When the (211) surface of Rh3Ge4 [Pnma] is calculated with r²SCAN, the workfunction is 4.67 eV.
We ran r2SCAN+rVV10 on a (101) slab of In2ZrSe3 [P2_1/m, No. 11] and found that its E_surf is 0.34 J/m².
We ran r²SCAN on FeNi [I4_1/amd, No. 141] and found that its E_form is -0.06 eV atom⁻¹.
We ran r²SCAN on ordered Mg0.5Cd0.5Te0.25Se0.75 [C2, No. 5] and found that its crystallographic density D_x is 4.55 g cm⁻³, its signed distance to the hull of all other phases (positive above) is 40 meV per atom and its cohesive energy (E_coh) is 2.96 eV atom⁻¹.
When wurtzite zinc oxide [P6_3mc, No. 186] is calculated with HISS, the band gap calculated with HISS is 3.45 eV and the calculated difference between the lowest direct and fundamental band gaps (E_dir − E_g) in HISS is 0.00 eV. Experimentally, ZnO (P63mc) has a band gap of 3.2 eV (wurtzite).
When ordered Ga0.75Al0.25N [Pm, No. 6] is calculated with an optimally tuned hybrid (PBE-based, with a spin-orbit correction), the offset of the lowest direct gap above the band gap, calculated with the optimally tuned hybrid is 0.00 eV.
We ran r²SCAN on the (112) surface of Sc12Cu5In [Immm] and found that its E_surf is 1.45 J/m².
We ran r²SCAN on a (010) slab of BaPt4As6 [C2/c, No. 15] and found that its E_surf is 1.17 J/m².
When Bi2MnTe4 (manganese bismuth telluride) [R-3m, No. 166] is calculated with optB88-vdW, the crystallographic density D_x is 7.22 g cm⁻³ and the signed distance to the hull of all other phases (positive above) is 40 meV per atom.
When HgZn3O4 [Pmn21] is calculated with r²SCAN, the crystallographic density D_x is 7.33 g cm⁻³, the signed distance to the hull of all other phases (positive above) is 54 meV per atom and the cohesive energy (E_coh) is 3.30 eV atom⁻¹.
We ran r2SCAN+rVV10 on the (120) surface of MgCd3S4 [Pmn21] and found that its E_surf is 0.60 J/m².
We ran r²SCAN on Pr2(CN2)3 [C2/m, No. 12] and found that its E_form is -0.87 eV atom⁻¹.